Calculated properties

r2SCAN0 gives a substitutional P impurity at the O site in BaB2PbO6 (R-3) (1 in 24) a calculated largest gap near E_F of 3.693 eV, a calculated E_LUMO − E_HOMO of 3.693 eV, a net μ_spin per cell of 1 μ_B and a largest local magnetic moment (spin contribution) of 0.407 μ_B.
PBEsol gives In substituting for Sn (next to 3 Ge and 1 Sn) in Sn3Ge5Si4 (Cm) (1 in 9) (remark: doubtful) a ΔE_sub of 0.38 eV.
MS-B86bl predicts that CaCu2Zn2 (I4/mmm) has a density of electronic states g(E) within roughly 0.4 eV on either side of the Fermi level of 0.420 states/eV per atom.
In experiments on bulk Ga2Se3 (α, sphalerite, F-43m), the smallest direct gap is 2.1 eV. PBEsol+D3(BJ) predicts that a sheet of Ga2Se3 (C2/m) (1 layer) has a calculated min. direct gap of 1.393 eV.
r2SCAN predicts that a neutral In monovacancy in CaAg5In (I-4m2) (28-atom cell, from the pure elements) has a ΔE_f of 1.48 eV.
PBEsol+D3(BJ) gives MgAuAg3 (110) (Cmcm) (7.9 Å film) (remark: doubtful: the k-mesh, or the interpolation on it, may be too coarse) an E_vac − E_F of 4.15 eV.
GAM predicts that a neutral As-on-P antisite (site 4 of 7) in Ga8P7As (P1) (32-atom cell, from the pure elements) (remark: doubtful: it includes the strain energy of another functional's geometry) has a ΔE_f of 0.34 eV.
PBEsol gives Ba8Ca (110) (I4/mmm) (9.0 Å film) a density of electronic states g(E) within roughly 0.2 eV on either side of the Fermi level of 1.755 states/eV per atom.
SCAN+rVV10 predicts that Zr5S4 (I4/m) (remark: doubtful: the average over energy may be far from the value at the Fermi level itself, and can even change the other way) has a density of electronic states g(E) within roughly 0.4 eV on either side of the Fermi level of 0.629 states/eV per atom.
MACE-MPA-0+D3(BJ) (machine-learned potential) predicts that a neutral Al antisite on the S site (site 3 of 3) in Al2S3 (C2/m) (60-atom cell, Al-rich) has a ΔE_f of 1.71 eV.
HSE06 gives a nanosheet of ordered GeSe0.125S0.375Te0.5 (remark: doubtful: it includes the strain energy of another functional's geometry) a mixing enthalpy ΔH_mix with respect to Ge2SeTe and Ge2STe in the same 2D structure of -0.243 meV atom⁻¹.
PBEsol predicts that a (010)-oriented film of CaIr2B2 (about 9 Å thick, with Gd for the outermost Ca) has an E_vac − E_F of 4.65 eV.
In experiments on undoped NiMoO4 (C2/m), the optical gap is 2.81 eV (powder, UV-Vis diffuse reflectance). DD-PBE0 predicts that a substitutional Re impurity at the Mo site (site 2 of 2) in alpha-NiMoO4 (C2/m) (1 in 4) has a calculated largest gap near E_F of 2.196 eV, a calculated E_LUMO − E_HOMO of 0.000 eV, a net μ_spin per cell of 7 μ_B and a largest local magnetic moment (spin contribution) of 1.666 μ_B.
SOGGA gives Ni6CuAgSnPb11 (Pm) (remark: doubtful: it includes the strain energy of another functional's geometry) an enthalpy of mixing ΔH_mix from the Pm end members Ni6Cu2SnPb11 and Ni6Ag2SnPb11 of 2.659 meV atom⁻¹.
HSE06 predicts that ordered HfZrMo0.75W0.25Ir (P-43m) has a ΔE_f of -0.59 eV per atom.
vdW-DF-cx gives a substitutional Pb impurity at the Si site in A15 Mo3Si (Pm-3n) (1 in 8) a density of electronic states g(E) within roughly 0.4 eV on either side of the Fermi level of 0.505 states/eV per atom.
r2SCAN predicts that tetragonal perovskite SnTiO3 has a shear modulus (VRH average) of 39.02 GPa, a Hill Young's modulus E_H of 100.1 GPa, an elastic stiffness constant C11 of 196.9 GPa, an elastic stiffness constant C12 of 90.72 GPa, an elastic stiffness constant C13 of 56.20 GPa and an elastic stiffness constant C33 of 58.64 GPa.
HSE06 gives ordered Mg0.6Zn0.4 (100) (Immm) (8.8 Å film) (remark: doubtful) a density of electronic states g(E) within roughly 0.2 eV on either side of the Fermi level of 0.412 states/eV per atom.
r2SCAN gives GeSi3C3Sn (010) (Amm2) (17.2 Å film) (remark: doubtful) a density of electronic states g(E) within roughly 0.2 eV on either side of the Fermi level of 0.212 states/eV per atom.
PBEsol gives RhPt3Zn4 (P4/mmm) a ΔE_f of -0.53 eV per atom.
rMS-RPBEl gives La2CeSn3Bi6 (C2/m) (remark: doubtful: it includes the strain energy of another functional's geometry) an enthalpy of mixing ΔH_mix from the P4/mmm end members LaSnBi2 and CeSnBi2 of -0.105 meV atom⁻¹.
PBEsol gives WPt2Ni (100) (I4/mmm) (5.7 Å film) an E_vac − E_F of 5.35 eV.
PET-OMat-S (machine-learned potential) gives Lu3ScHfN4 (Cm) a transverse acoustic velocity v_T in polycrystalline form of 3.224 km/s and a Debye characteristic temperature from elastic data of 438.2 K.
rMS-RPBEl gives La8Al2Ge (100) (C2/m) (8.8 Å film) an E_vac − E_F of 2.48 eV.